First-principles data

Crystal; Symmetry; System; Functional; Remark; Result
KRhSe2; P-3m1; -; DFT-LDA; -; reciprocal of the direction-averaged inverse hole effective mass 1.333 m_e
PdTl2F6; P-3m1; -; DFT-LDA; -; "reciprocal of the direction-averaged inverse hole effective mass 1.330 m_e; isotropic shear modulus μ (Hill approximation) 17.94 GPa; Hill-averaged Young's modulus 47.60 GPa; second-order elastic constant C11 77.22 GPa; second-order elastic constant C12 40.03 GPa"
Ba4ZnCd3O4S4; Cm; -; BLYP; doubtful; reciprocal of the direction-averaged inverse hole effective mass 2.950 m_e
BeHgZn3Te5; Imm2; -; DFT (PBEsol); -; "reciprocal of the direction-averaged inverse hole effective mass 0.183 m_e; isotropic shear modulus μ (Hill approximation) 23.35 GPa; Hill-averaged Young's modulus 60.67 GPa; Poisson's ratio (Voigt–Reuss–Hill average) 0.299; polycrystalline longitudinal sound velocity 3.627 km s⁻¹"
Ga2SiSe; I-42d; -; DFT (PBEsol); -; "reciprocal of the direction-averaged inverse hole effective mass 0.167 m_e; isotropic shear modulus μ (Hill approximation) 33.27 GPa; Hill-averaged Young's modulus 84.94 GPa; second-order elastic constant C11 92.40 GPa; second-order elastic constant C12 50.46 GPa; second-order elastic constant C13 46.92 GPa"
InRhF6; C2/m; sheet, thickness 1 layer; r²SCAN+D3(BJ); -; reciprocal of the direction-averaged inverse hole effective mass 4.976 m_e
ordered GaAs0.8Sb0.2; I-4; -; r²SCAN+D3(BJ)-ATM; -; reciprocal of the direction-averaged inverse hole effective mass 0.103 m_e
W3Mo2S7Se3; Cm; -; vdW-DF3-opt2; -; reciprocal of the direction-averaged inverse hole effective mass 0.757 m_e
ZrSeHI; R3m; -; r²SCAN+D3(BJ); -; reciprocal of the direction-averaged inverse hole effective mass 0.923 m_e
Bi3Sb5O4S8; Imm2; -; r²SCAN+D3(BJ); doubtful: the gap is so narrow that the bands may be inverted; reciprocal of the direction-averaged inverse hole effective mass 0.090 m_e
La3AgO6; P2/m; -; r2SCAN meta-GGA; -; reciprocal of the direction-averaged inverse hole effective mass 2.360 m_e
Ag2GeS3; P2_1/c; -; r2SCAN meta-GGA; -; reciprocal of the direction-averaged inverse hole effective mass 1.446 m_e